cubic ZnSO4 (zinc(II) sulfate) (F-43m, #216), at 6 GPa
functional: GLLB-SC
m_e*: 0.54 mₑ

TiSiN2O (Cc)
functional: DFT-r2SCAN
m_e*: 6.11 mₑ